First-principles data

monoclinic ordered Sr2MgSb1.5As0.5 (Cm, monoclinic); r2SCAN; average distance from Sb to its 2 nearest neighbors: 2.931 Å; average distance from As to its 2 nearest neighbors: 2.707 Å
monoclinic SrSb3 (C2/m, monoclinic); r2SCAN; average distance from Sb to its 2 nearest neighbors: 2.831 Å
monoclinic CsRbLiSb (P2_1/m, monoclinic); r2SCAN; average distance from Sb to its 2 nearest neighbors: 2.679 Å
BaSb2Bi (C2/m); r2SCAN; average distance from Sb to its 2 nearest neighbors: 2.885 Å